{"formula": "4H-silicon carbide", "sg": "No. 186", "case": "Fe-for-Si substitution, h configuration on the Si sublattice, M(q = 0) = 4 μ_B, M(q = -1) = 5 μ_B", "xc": "DD-r²SCAN", "remark": "such barriers missed their lab check, and real ones can be far lower", "Marcus-theory energy barrier to hole capture, initial charge -1 [eV]": 0.48}
{"formula": "zinc telluride (ZnTe)", "sg": "No. 216", "case": "Te vacancy, total magnetic moment 1 μB for q = +1 and 0 μB for q = 0", "xc": "hybrid DFT (HSE06)", "remark": "one charge is never the lowest (negative U); one vibration describes it poorly; from an extrapolated curve; such barriers missed their lab check, and real ones can be far lower", "Marcus barrier for conduction-band electron capture by the +1 charge state [eV]": 0.10, "height of the crossing point above the initial-state minimum in the configuration coordinate diagram, hole capture at q = 0 [eV]": 0.04, "Marcus-theory energy barrier to hole capture, initial charge 0 [eV]": 0.05}
{"formula": "diamond cubic silicon", "sg": "No. 227", "case": "substitutional In dopant next to a substitutional In dopant, total magnetic moment 0 μB for q = 0 and 1 μB for q = -1", "xc": "DFT (r2SCAN)", "remark": "such barriers missed their lab check, and real ones can be far lower", "Marcus barrier for conduction-band electron capture by the 0 charge state [eV]": 0.01, "Marcus-theory energy barrier to hole capture, initial charge -1 [eV]": 0.31}
{"formula": "baddeleyite-type hafnia", "case": "Sc-for-Hf substitution next to Cu at an interstitial site, total magnetic moment 1 μB for q = +1 and 0 μB for q = 0", "xc": "HISS", "remark": "the host also self-traps holes; such barriers missed their lab check, and real ones can be far lower", "Marcus-theory energy barrier to hole capture, initial charge 0 [eV]": 0.46}
{"formula": "zincblende gallium(III) arsenide", "case": "Be-for-Ga substitution next to the As vacancy, total magnetic moment 0 μB for q = +2 and 1 μB for q = +1", "xc": "HISS", "remark": "one charge is never the lowest (negative U); other motions may carry the capture; such barriers missed their lab check, and real ones can be far lower", "Marcus barrier for conduction-band electron capture by the +2 charge state [eV]": 0.20}
{"formula": "HZO (HfZrO4)", "sg": "No. 7", "case": "Ga-for-Hf substitution next to the O vacancy, O site, CN = 2 Hf + 1 Zr, ⟨d⟩ = 2.11 Å, M = 0 μB (q = +1) and 1 μB (q = 0), metastable geometry for q = +1", "xc": "hybrid DFT (HSE06)", "remark": "one charge is never the lowest (negative U); such barriers missed their lab check, and real ones can be far lower", "Marcus barrier for conduction-band electron capture by the +1 charge state [eV]": 0.01}
{"formula": "hexagonal La2O3", "sg": "P-3m1", "case": "Sn on La's site, net spin 0 μB at charge +1 and 1 μB at charge 0, in a metastable form at charge 0", "xc": "DD-r²SCAN", "remark": "one charge is never the lowest (negative U); the carrier changes its orbital on the way; one vibration describes it poorly; the host also self-traps holes; from an extrapolated curve; such barriers missed their lab check, and real ones can be far lower", "Marcus-theory energy barrier to hole capture, initial charge 0 [eV]": 0.32}
{"formula": "beta-silicon nitride", "case": "N vacancy next to H at an interstitial site, N site type: 3 × Si at mean 1.73 Å, spin polarization 1 μB at q = +1 and 0 μB at q = 0, metastable minimum used for q = +1", "xc": "DD-r²SCAN", "remark": "one charge is never the lowest (negative U); such barriers missed their lab check, and real ones can be far lower", "Marcus barrier for conduction-band electron capture by the +1 charge state [eV]": 2.27, "height of the crossing point above the initial-state minimum in the configuration coordinate diagram, hole capture at q = 0 [eV]": 0.00, "Marcus-theory energy barrier to hole capture, initial charge 0 [eV]": 0.01}
{"formula": "magnesia (MgO)", "sg": "No. 225", "case": "Au-for-Mg substitution, total magnetic moment 2 μB for q = +1 and 1 μB for q = 0", "xc": "hybrid DFT (HSE06)", "remark": "the spin is unsure; the carrier changes its orbital on the way; such barriers missed their lab check, and real ones can be far lower", "Marcus barrier for conduction-band electron capture by the +1 charge state [eV]": 1.54, "height of the crossing point above the initial-state minimum in the configuration coordinate diagram, hole capture at q = 0 [eV]": 0.32, "Marcus-theory energy barrier to hole capture, initial charge 0 [eV]": 0.24}
{"formula": "wurtzite aluminum nitride", "case": "Pt-for-Al substitution, total magnetic moment 2 μB for q = +1 and 3 μB for q = 0", "xc": "DD-r²SCAN", "remark": "such barriers missed their lab check, and real ones can be far lower", "Marcus-theory energy barrier to hole capture, initial charge 0 [eV]": 0.41}
{"formula": "quartz (silicon dioxide)", "sg": "No. 154", "case": "Al-for-Si substitution next to a C-for-Si substitution, total magnetic moment 1 μB for q = 0 and 0 μB for q = -1", "xc": "DD-r²SCAN", "remark": "the carrier changes its orbital on the way; one vibration describes it poorly; such barriers missed their lab check, and real ones can be far lower", "Marcus-theory energy barrier to hole capture, initial charge -1 [eV]": 0.23}
{"formula": "zincblende SiGe", "sg": "No. 216", "case": "Si vacancy next to H at an interstitial site, ordered alloy, total magnetic moment 2 μB for q = -1 and 1 μB for q = -2", "xc": "DD-r²SCAN", "remark": "the spin is unsure; such barriers missed their lab check, and real ones can be far lower", "Marcus barrier for conduction-band electron capture by the -1 charge state [eV]": 0.01, "Marcus-theory energy barrier to hole capture, initial charge -2 [eV]": 0.83}
{"formula": "tetragonal SrTiO3", "sg": "I4/mcm", "case": "Ag on Ti's site, net spin 2 μB at charge -1 and 1 μB at charge -2", "xc": "hybrid DFT (HSE06)", "remark": "the carrier changes its orbital on the way; depends on the cell's size; may include a distortion of the host itself; such barriers missed their lab check, and real ones can be far lower", "Marcus barrier for conduction-band electron capture by the -1 charge state [eV]": 0.16, "height of the crossing point above the initial-state minimum in the configuration coordinate diagram, hole capture at q = -2 [eV]": 0.08, "Marcus-theory energy barrier to hole capture, initial charge -2 [eV]": 0.06}
{"formula": "beta-gallium(III) oxide", "sg": "No. 12", "case": "N-for-O substitution next to the Ga vacancy, CN(Ga site) = 4 O at 1.84 Å on average, CN(O site) = 3 Ga at 1.87 Å on average, total moment 1 μ_B in the -1 charge state and 0 μ_B in the -2 charge state, using the metastable structure of the -1 charge state", "xc": "DD-r²SCAN", "remark": "one charge is never the lowest (negative U); the host also self-traps holes; such barriers missed their lab check, and real ones can be far lower", "Marcus-theory energy barrier to hole capture, initial charge -2 [eV]": 0.24}
{"formula": "C", "sg": "Fd-3m", "case": "vacancy of C next to a vacancy of C, net spin 1 μB at charge +1 and 2 μB at charge 0", "xc": "HISS", "remark": "the spin is unsure; a real capture probably passes through an excited state; such barriers missed their lab check, and real ones can be far lower", "Marcus-theory energy barrier to hole capture, initial charge 0 [eV]": 1.36}
{"formula": "cassiterite (stannic oxide)", "case": "Ag-for-Sn substitution, total magnetic moment 0 μB for q = +1 and 1 μB for q = 0", "xc": "DFT (r2SCAN)", "remark": "such barriers missed their lab check, and real ones can be far lower", "Marcus barrier for conduction-band electron capture by the +1 charge state [eV]": 0.22, "height of the crossing point above the initial-state minimum in the configuration coordinate diagram, hole capture at q = 0 [eV]": 0.05, "Marcus-theory energy barrier to hole capture, initial charge 0 [eV]": 0.06}
{"formula": "diamond-cubic Ge", "sg": "Fd-3m", "case": "Al on Ge's site next to In on Ge's site, net spin 0 μB at charge 0 and 1 μB at charge -1", "xc": "hybrid DFT (HSE06)", "remark": "the pair isn't bound at some charges; the carrier changes its orbital on the way; such barriers missed their lab check, and real ones can be far lower", "Marcus barrier for conduction-band electron capture by the 0 charge state [eV]": 0.63, "Marcus-theory energy barrier to hole capture, initial charge -1 [eV]": 0.00}
{"formula": "anatase (titania)", "case": "Y-for-Ti substitution, total magnetic moment 1 μB for q = 0 and 0 μB for q = -1", "xc": "DFT (r2SCAN)", "remark": "the same atoms are lower as another defect; from an extrapolated curve; such barriers missed their lab check, and real ones can be far lower", "Marcus barrier for conduction-band electron capture by the 0 charge state [eV]": 0.29}
{"formula": "sphalerite-type cadmium telluride", "case": "F-for-Te substitution, total magnetic moment 1 μB for q = 0 and 0 μB for q = -1", "xc": "DD-r²SCAN", "remark": "one charge is never the lowest (negative U); it has rearranged away from the named sites; one vibration describes it poorly; such barriers missed their lab check, and real ones can be far lower", "Marcus barrier for conduction-band electron capture by the 0 charge state [eV]": 0.01, "Marcus-theory energy barrier to hole capture, initial charge -1 [eV]": 0.06}
{"formula": "wurtzite gallium(III) nitride", "case": "Mn-for-Ga substitution next to the N vacancy, total magnetic moment 4 μB for q = +3 and 3 μB for q = +2", "xc": "HISS", "remark": "a lower electronic state was found; other motions may carry the capture; such barriers missed their lab check, and real ones can be far lower", "Marcus barrier for conduction-band electron capture by the +3 charge state [eV]": 1.61}
{"formula": "IGZO (InGaZnO4)", "sg": "No. 10", "case": "Hf-for-In substitution next to the Ga vacancy, ordered cation arrangement, at the In site with 6 O nearest neighbours, mean distance 2.19 Å, net magnetization 2 μB in charge state 0 and 1 μB in charge state -1", "xc": "DFT (r2SCAN)", "remark": "one charge is never the lowest (negative U); such barriers missed their lab check, and real ones can be far lower", "Marcus barrier for conduction-band electron capture by the 0 charge state [eV]": 0.58, "height of the crossing point above the initial-state minimum in the configuration coordinate diagram, hole capture at q = -1 [eV]": 0.00, "Marcus-theory energy barrier to hole capture, initial charge -1 [eV]": 0.00}
{"formula": "cubic indium(III) oxide", "case": "H at an interstitial site next to the O self-interstitial, total magnetic moment 1 μB for q = 0 and 0 μB for q = -1", "xc": "DFT (r2SCAN)", "remark": "one charge is never the lowest (negative U); from an extrapolated curve; such barriers missed their lab check, and real ones can be far lower", "Marcus barrier for conduction-band electron capture by the 0 charge state [eV]": 0.02}
{"formula": "monoclinic zirconium dioxide", "sg": "No. 14", "case": "C at an interstitial site, spin state with total moment 0 μB for defect charge +4 and 1 μB for defect charge +3, metastable form of the defect at charge +4", "xc": "hybrid DFT (HSE06)", "remark": "one charge is never the lowest (negative U); other motions may carry the capture; such barriers missed their lab check, and real ones can be far lower", "Marcus barrier for conduction-band electron capture by the +4 charge state [eV]": 0.02}
{"formula": "rhombohedral perovskite LAO", "case": "Fe-for-Al substitution, total magnetic moment 5 μB for q = 0 and 4 μB for q = -1", "xc": "DD-r²SCAN", "remark": "such barriers missed their lab check, and real ones can be far lower", "Marcus barrier for conduction-band electron capture by the 0 charge state [eV]": 0.19}
{"formula": "cubic gallium(III) phosphide", "case": "Sb-for-Ga substitution, total magnetic moment 0 μB for q = 0 and 1 μB for q = -1", "xc": "DFT (r2SCAN)", "remark": "one charge would lose its carrier to a band; from an extrapolated curve; such barriers missed their lab check, and real ones can be far lower", "Marcus barrier for conduction-band electron capture by the 0 charge state [eV]": 0.07}
{"formula": "cubic yttria", "case": "Sb-for-Y substitution, at the Y site with 6 O neighbors (average distance 2.28 Å), spin moment 0 μB in the +2 charge state and 1 μB in the +1 charge state", "xc": "DFT (r2SCAN)", "remark": "one charge is never the lowest (negative U); such barriers missed their lab check, and real ones can be far lower", "Marcus barrier for conduction-band electron capture by the +2 charge state [eV]": 0.04}
{"formula": "zircon (ZrSiO4)", "case": "Y-for-Zr substitution, total magnetic moment 2 μB for q = +1 and 1 μB for q = 0", "xc": "HISS", "remark": "from an extrapolated curve; such barriers missed their lab check, and real ones can be far lower", "Marcus-theory energy barrier to hole capture, initial charge 0 [eV]": 0.12}
{"formula": "2H-MoS2", "sg": "P63/mmc", "case": "interstitial H, net spin 1 μB at charge 0 and 0 μB at charge -1", "xc": "hybrid DFT (HSE06)", "remark": "such barriers missed their lab check, and real ones can be far lower", "Marcus barrier for conduction-band electron capture by the 0 charge state [eV]": 0.01, "Marcus-theory energy barrier to hole capture, initial charge -1 [eV]": 2.28}
{"formula": "α-aluminum oxide", "case": "Ni at an interstitial site, total magnetic moment 1 μB for q = -1 and 0 μB for q = -2", "xc": "DFT (r2SCAN)", "remark": "one charge is never the lowest (negative U); one vibration describes it poorly; from an extrapolated curve; such barriers missed their lab check, and real ones can be far lower", "Marcus barrier for conduction-band electron capture by the -1 charge state [eV]": 0.08, "Marcus-theory energy barrier to hole capture, initial charge -2 [eV]": 2.37}
{"formula": "zinc-blende ZnS", "sg": "F-43m", "case": "vacancy of S, net spin 0 μB at charge 0 and 1 μB at charge -1", "xc": "HISS", "remark": "from an extrapolated curve; such barriers missed their lab check, and real ones can be far lower", "Marcus barrier for conduction-band electron capture by the 0 charge state [eV]": 0.06, "Marcus-theory energy barrier to hole capture, initial charge -1 [eV]": 1.95}